DFT results

We ran hybrid DFT (HSE06) on As on Dy's site in Dy2O3 (Ia-3) (on the 8a site with 6 O neighbours at a mean 2.28 Å) and found that its nearest-neighbour distance dNN of As (neighbour: O), charge +2 is 1.88 Å, its magnitude of the As displacement from its lattice site for defect charge +2 is 0.00 Å, its nearest-neighbour distance dNN of As (neighbour: O), charge 0 is 1.86 Å, its magnitude of the As displacement from its lattice site for defect charge 0 is 0.36 Å, its nearest-neighbour distance dNN of As (neighbour: O), charge -2 is 2.11 Å and its magnitude of the As displacement from its lattice site for defect charge -2 is 0.97 Å. We ran DFT (r2SCAN) on As on O's site in alpha-quartz SiO2 (P3221) and found that its nearest-neighbour distance dNN of As (neighbour: O), charge +1 is 2.13 Å, its magnitude of the As displacement from its lattice site for defect charge +1 is 1.10 Å, its nearest-neighbour distance dNN of As (neighbour: Si), charge 0 is 2.23 Å, its magnitude of the As displacement from its lattice site for defect charge 0 is 0.81 Å, its nearest-neighbour distance dNN of As (neighbour: Si), charge -1 is 2.18 Å and its magnitude of the As displacement from its lattice site for defect charge -1 is 0.84 Å. We ran DD-RSH-CAM on O-site As (As_O) in α-quartz GeO2 and found that its nearest-neighbour distance dNN of As (neighbour: O), charge +5 is 1.85 Å, its magnitude of the As displacement from its lattice site for defect charge +5 is 1.82 Å, its nearest-neighbour distance dNN of As (neighbour: O), charge +4 is 1.85 Å, its magnitude of the As displacement from its lattice site for defect charge +4 is 1.85 Å, its nearest-neighbour distance dNN of As (neighbour: O), charge +3 is 1.68 Å and its magnitude of the As displacement from its lattice site for defect charge +3 is 1.64 Å. When O-site As (As_O) in monoclinic HfO2 (#14) (on the 4e site with 3 Hf + 1 O neighbours at a mean 2.19 Å) is calculated with hybrid DFT (HSE06), the nearest-neighbour distance dNN of As (neighbour: O), charge +5 is 1.76 Å, the magnitude of the As displacement from its lattice site for defect charge +5 is 1.91 Å, the nearest-neighbour distance dNN of As (neighbour: O), charge +3 is 1.81 Å, the magnitude of the As displacement from its lattice site for defect charge +3 is 1.34 Å, the nearest-neighbour distance dNN of As (neighbour: O), charge +2 is 1.92 Å and the magnitude of the As displacement from its lattice site for defect charge +2 is 1.53 Å. We ran DFT (r2SCAN) on Cu-site As (As_Cu) in Cu2O (#224) and found that its nearest-neighbour distance dNN of As (neighbour: O), charge +1 is 2.06 Å, its magnitude of the As displacement from its lattice site for defect charge +1 is 0.02 Å, its nearest-neighbour distance dNN of As (neighbour: O), charge 0 is 2.11 Å, its magnitude of the As displacement from its lattice site for defect charge 0 is 0.00 Å, its nearest-neighbour distance dNN of As (neighbour: O), charge -1 is 1.77 Å and its magnitude of the As displacement from its lattice site for defect charge -1 is 0.79 Å. We ran DFT (r2SCAN) on interstitial As in ZrO2 (P42/nmc) (remark: this charge state isn't settled) and found that its nearest-neighbour distance dNN of As (neighbour: O), charge +5 is 1.80 Å, its nearest-neighbour distance dNN of As (neighbour: O), charge +3 is 1.77 Å, its nearest-neighbour distance dNN of As (neighbour: O), charge +1 is 1.95 Å, its nearest-neighbour distance dNN of As (neighbour: O), charge -2 is 2.33 Å and its nearest-neighbour distance dNN of As (neighbour: Zr), charge -3 is 2.57 Å. We ran hybrid DFT (HSE06) on O-site As (As_O) in c-In2O3 and found that its nearest-neighbour distance dNN of As (neighbour: O), charge +5 is 1.74 Å, its magnitude of the As displacement from its lattice site for defect charge +5 is 1.72 Å, its nearest-neighbour distance dNN of As (neighbour: O), charge +3 is 1.80 Å, its magnitude of the As displacement from its lattice site for defect charge +3 is 1.73 Å, its nearest-neighbour distance dNN of As (neighbour: O), charge +1 is 1.85 Å and its magnitude of the As displacement from its lattice site for defect charge +1 is 0.95 Å. We ran hybrid DFT (HSE06) on O-site As (As_O) in ceria (CeO2) (remark: this charge state isn't settled) and found that its nearest-neighbour distance dNN of As (neighbour: O), charge +7 is 1.85 Å, its magnitude of the As displacement from its lattice site for defect charge +7 is 0.00 Å, its nearest-neighbour distance dNN of As (neighbour: O), charge +5 is 1.76 Å, its magnitude of the As displacement from its lattice site for defect charge +5 is 0.35 Å, its nearest-neighbour distance dNN of As (neighbour: O), charge +3 is 1.80 Å and its magnitude of the As displacement from its lattice site for defect charge +3 is 0.41 Å. When O-site As (As_O) in zircon (ZrSiO4) is calculated with DFT (r2SCAN), the nearest-neighbour distance dNN of As (neighbour: O), charge +5 is 1.81 Å, the magnitude of the As displacement from its lattice site for defect charge +5 is 1.40 Å, the nearest-neighbour distance dNN of As (neighbour: O), charge +3 is 1.85 Å, the magnitude of the As displacement from its lattice site for defect charge +3 is 1.16 Å, the nearest-neighbour distance dNN of As (neighbour: O), charge +1 is 1.94 Å and the magnitude of the As displacement from its lattice site for defect charge +1 is 0.82 Å. When interstitial As in cubic Sc2O3 (Ia-3) is calculated with DD-RSH-CAM, the nearest-neighbour distance dNN of As (neighbour: O), charge +5 is 1.82 Å, the nearest-neighbour distance dNN of As (neighbour: O), charge +3 is 1.75 Å and the nearest-neighbour distance dNN of As (neighbour: O), charge +1 is 2.04 Å. We ran DD-RSH-CAM on As at an interstitial site (As_i) in wurtzite BeO (remark: this charge state isn't settled) and found that its nearest-neighbour distance dNN of As (neighbour: O), charge +5 is 1.77 Å, its nearest-neighbour distance dNN of As (neighbour: O), charge +3 is 1.77 Å, its nearest-neighbour distance dNN of As (neighbour: O), charge +1 is 1.79 Å, its nearest-neighbour distance dNN of As (neighbour: O), charge 0 is 1.76 Å and its nearest-neighbour distance dNN of As (neighbour: O), charge -1 is 1.80 Å. When O-site As (As_O) in zircon-type HfSiO4 is calculated with hybrid DFT (HSE06), the nearest-neighbour distance dNN of As (neighbour: O), charge +5 is 1.69 Å, the magnitude of the As displacement from its lattice site for defect charge +5 is 1.39 Å, the nearest-neighbour distance dNN of As (neighbour: O), charge +3 is 1.83 Å, the magnitude of the As displacement from its lattice site for defect charge +3 is 1.16 Å, the nearest-neighbour distance dNN of As (neighbour: O), charge +1 is 1.92 Å and the magnitude of the As displacement from its lattice site for defect charge +1 is 0.81 Å.